Q: What does B2GP-PLYP-D3(BJ)//ωB97X-D3(BJ) give for the gas-phase dissociative ionization e⁻ + ZnH(SMe) → ZnH + SMe⁺ + 2 e⁻ (remark: not checked against measurements)?
A: The thermochemical threshold energy at 0 K is 12.46 eV.

Task: estimate the r²SCAN result for the Σ13 (431)[-111] symmetric tilt grain boundary in diamond-cubic C (remark: not checked against measurements).
Answer: grain boundary energy 3.504 J/m² and excess volume per area 0.08 Å